According to r2SCAN+rVV10, the reaction SiH2Cl2(g) → SiHCl2* + H* (dissociative adsorption) at two neighbouring top atoms (bare Si and bare Si) on otherwise H-covered Si(111) (1.15 nm² cell) has a d(Si-Si) of the new bond, product of 2.34 Å and a bond distance of the new H-Si bond in the product state of 1.49 Å.